First-principles data

a photovoltaic cell's simulation (drift-diffusion, with HSE06's gap and AMSET on r²SCAN's bands) predicts that Ba2OBr2 (space group Ibam, orthorhombic) has a solar cell efficiency of 0 %.
r²SCAN+DMFT at 600 K with a fixed double counting, paramagnetic predicts that Ti4NbC4 (space group I4/m) has an energy gap from paramagnetic DMFT of 0.0 eV, a m*/m_band (DMFT) of 1.10, an electronic specific heat coefficient γ per formula unit from dynamical mean-field theory of 9.0 mJ/(mol K²), a largest DMFT instantaneous local moment m_inst along the spin quantisation axis of 1.69 Bohr magnetons and a largest long-lived local moment along one axis in paramagnetic DMFT of 0.10 Bohr magnetons.
r²SCAN gives the (210) surface of A15 Mo3Ge (space group Pm-3n) a WF of 4.42 eV.
r²SCAN+rVV10 predicts that Cd3AsI3 (space group Pnma, orthorhombic) has a mean atomic volume of 33.6 Å³/atom.
derived from diffusion Monte Carlo on cohesion (with LDA's fixed nodes) and from the RPA on formation and cohesion (on r²SCAN's orbitals) gives Al2SeS2 (space group I41md, tetragonal) an amount by which the random phase approximation underestimates the cohesive energy of 0.20 eV per atom.
HSE06 predicts that Ga8As7P (space group F-43m) has a computed E_g of 1.43 eV.
r²SCAN gives Hf5MnRu4 (space group P4/mmm, tetragonal) (remark: the magnetic order is undecided) a magnetization M of 0.01 μB per atom.
r²SCAN predicts that CaScSb (space group P4/nmm, tetragonal) has a ratio of the DOS at E_F to the average DOS on the emptier side of 0.50 and an electronic density of states (DOS) averaged over the emptier side of 0.45 per eV per atom.
HSE06 gives Ba5OS4 (space group R-3m, rhombohedral) a computed E_g (direct) of 3.23 eV.
r²SCAN+rVV10 predicts that Na2Sn2O3 (space group I213, cubic) has a modulus of rigidity of 29 GPa and a Young's modulus (Y) of 69 GPa.
G0W0@r²SCAN (with r²SCAN's spin-orbit coupling added) predicts that BaLaF5 (space group C2/c, monoclinic) has a computed E_g^dir (G0W0+SOC) of 11.41 eV and a computed difference between the direct and fundamental band gaps (G0W0+SOC) of 0.00 eV.
r²SCAN+rVV10 gives Rb2Pb2S3 (space group I213, cubic) a mass density of 4.58 g/cm³, a formation energy ΔE_cp relative to the most competing phases of 40 meV/atom and a cohesive energy E_c of 3.36 eV per atom.
r²SCAN gives cristobalite-type germanium oxide (space group P41212, tetragonal) a formation energy from the elements of -1.75 eV per atom. When GeO2 (amorphous) is measured, the formation enthalpy is -128.3 kcal/mol (298 K, glass).
r²SCAN predicts that TiMn3 (space group Cm, monoclinic) has a formation energy from the elements of -0.08 eV per atom.
r²SCAN predicts that ZrGe2O6 (space group P-31m, trigonal) has a mass density of 5.87 g/cm³, a formation energy ΔE_cp relative to the most competing phases of 35 meV/atom and a cohesive energy E_c of 5.83 eV per atom.
r²SCAN predicts that L11 NiCu (space group R-3m) has a formation energy from the elements of 0.04 eV per atom.
r²SCAN+rVV10 predicts that Pt3PbSnSe2 (space group R-3m, rhombohedral) (no spin) has an incompressibility of 69 GPa.
HSE06 predicts that LiGeF5 (space group C2/c, monoclinic) has a computed E_g (direct) of 8.10 eV and a computed band-gap energy (incl. SOC) of 8.10 eV.
HSE06 predicts that In2SnTe (space group I-42d, tetragonal) has a Young's modulus E from the HSE06 hybrid functional of 45 GPa, a HSE06 shear modulus G of 18 GPa and a volumetric elastic modulus of 35.5 GPa.
HSE06 predicts that Rb2AsS3 (space group C2/m, monoclinic) has a computed E_g of 2.90 eV.
HSE06 gives orthorhombic zinc silicon nitride a formation energy from the elements of -0.88 eV per atom.
r²SCAN gives Mg2Ti5C3 (space group R-3m, rhombohedral) a mean atomic volume of 14.4 Å³/atom.
r²SCAN+rVV10 gives the (100) c-sodium tetraselenophosphate surface a surface energy of 0.39 J/m^2.
r²SCAN predicts that V5Ge3B (space group P63/mcm, hexagonal) has a mass density of 7.01 g/cm³, a formation energy ΔE_cp relative to the most competing phases of 9 meV/atom, a cohesive energy E_c of 5.08 eV per atom and a D(E_F) of 0.46 per eV per atom.